Simulation summary

crystal, symmetry, method, K_0 [GPa]
Zn3SeTe2, No. 156, Stillinger-Weber (force field), 70